First-principles data

Compound & Symmetry & Case & Functional & Remark & Result \\
\hline
3R delafossite YCuO2 & - & substitutional Mg on the Cu site (Mg_Cu), substituted fraction x = 1/7 & GGA-PBE & - & net spin moment of the cell 0.983 μB; largest spin moment on one atom 0.061 μB \\
Ge3Si3N8 & C2 & Al substituting for Si (site 2 of 2), 1 in 6 & GGA-PBEsol & - & net spin moment of the cell 0.999 μB; largest spin moment on one atom 0.082 μB \\
LuYO2F2 & R3m & S substituting for F (next to 3 F, 1 Lu, 3 O and 3 Y), 1 in 8 & GGA-PBE & - & net spin moment of the cell 1 μB; largest spin moment on one atom 0.527 μB \\
MgZnO2 & P3m1 & substitutional Ag on the Zn site (Ag_Zn), substituted fraction x = 1/9 & GGA-PBE & - & net spin moment of the cell 1 μB; largest spin moment on one atom 0.261 μB \\
Ruddlesden–Popper dipotassium nickel tetrafluoride & - & neutral missing K atom (v_K), 28-atom host supercell & GGA-PBE & doubtful & net spin moment of the cell 0.079 μB; largest spin moment on one atom 1.711 μB \\
cubic sodium tetraselenoantimonate & - & substitutional As on the Se site (As_Se), substituted fraction x = 1/16 & mBJ & - & net spin moment of the cell 1 μB; largest spin moment on one atom 0.436 μB \\
FePCl & Pmn21 & substitutional S on the Cl site (S_Cl), S doping level: 12.5% & GGA-PBE & - & net spin moment of the cell 1 μB; largest spin moment on one atom 0.593 μB \\
CuCrHfSe4 & P2/m & neutral Cu-on-Cr antisite (Cu_Cr), 28-atom host supercell & r²SCAN & - & net spin moment of the cell 8.962 μB; largest spin moment on one atom 3.083 μB \\
InGaAl2N4 & Pm & neutral interstitial N (N_i), 32-atom host supercell & GGA-PBE & - & net spin moment of the cell 1 μB; largest spin moment on one atom 0.433 μB \\
PbSiC2 & P3m1 & neutral missing Si atom (v_Si) (site 2 of 3), 36-atom host supercell & GGA-PBE & doubtful: the moment doesn't fit the electron count, so bands are partly filled on this k-mesh & net spin moment of the cell 0.682 μB; largest spin moment on one atom 0.100 μB \\
MgCdHgSe3 & P3m1 & neutral missing Mg atom (v_Mg), 24-atom host supercell & GGA-PBEsol & doubtful: the moment doesn't fit the electron count, so bands are partly filled on this k-mesh & net spin moment of the cell 0.754 μB; largest spin moment on one atom 0.072 μB \\
α-cesium hydrogen fluoride & - & neutral interstitial Cu atom (Cu_i), 32-atom host supercell & GGA-PBE & - & net spin moment of the cell 1 μB; largest spin moment on one atom 0.519 μB \\
GeSiO4 & P21/c & substitutional Bi on the Ge site (Bi_Ge), substituted fraction x = 1/8 & GGA-PBE & - & net spin moment of the cell 0.997 μB; largest spin moment on one atom 0.136 μB \\
wurtzite ZnO & P63mc & N substituting for O, 25% N & LDA & doubtful & net spin moment of the cell 0.190 μB; largest spin moment on one atom 0.094 μB \\
HfZr3S2Se6 & Pm & neutral missing Se atom (v_Se) (site 2 of 6), 24-atom host supercell & GGA-PBEsol & doubtful: the moment doesn't fit the electron count, so bands are partly filled on this k-mesh & net spin moment of the cell 1.451 μB; largest spin moment on one atom 0.384 μB \\
Sr2HfTiO6 & I4/m & neutral Ti vacancy, 40-atom cell & r²SCAN & - & net spin moment of the cell 4 μB; largest spin moment on one atom 0.470 μB \\
Ca2Pt3O8 & R-3m & neutral Ca vacancy, 26-atom cell & PBE0 & doubtful & net spin moment of the cell 2 μB \\
Sn3GeO8 & Pmmm & neutral missing Sn atom (v_Sn) (site 1 of 3), 24-atom host supercell & r²SCAN & - & net spin moment of the cell 4 μB; largest spin moment on one atom 0.469 μB \\
geikielite (magnesium titanium trioxide) & - & substitutional P on the O site (P_O), P doping level: 8.33% & WC & - & net spin moment of the cell 1 μB; largest spin moment on one atom 0.606 μB \\
InGa2AlO6 & R3 & neutral missing Ga atom (v_Ga) (site 2 of 2), 40-atom host supercell & PBE+D3(BJ) & - & net spin moment of the cell 2.999 μB; largest spin moment on one atom 0.334 μB \\
HfZrO4 (hafnium zirconate) & P-4m2 & substitutional Bi on the Hf site (Bi_Hf), Bi doping level: 25% & AM05 & - & net spin moment of the cell 0.986 μB; largest spin moment on one atom 0.115 μB \\
Cu4CdZnSn2S8 & P-42m & V substituting for Sn (site 2 of 2), 1 in 4 & GGA-PBEsol & - & net spin moment of the cell 1 μB; largest spin moment on one atom 1.047 μB \\
CdZnP2S6 & C2 & neutral P-on-S antisite (P_S) (site 2 of 3), 30-atom host supercell & PBE+D3(BJ) & - & net spin moment of the cell 0.992 μB; largest spin moment on one atom 0.220 μB \\
MgBeZn2S4 & R3m & neutral missing Mg atom (v_Mg), 32-atom host supercell & GGA-PBEsol & doubtful: the moment doesn't fit the electron count, so bands are partly filled on this k-mesh & net spin moment of the cell 0.800 μB; largest spin moment on one atom 0.143 μB \\